DFT results

RuAlO4 (space group P2_1/c, No. 14); HSE06; theoretical bandgap energy: 1.8 eV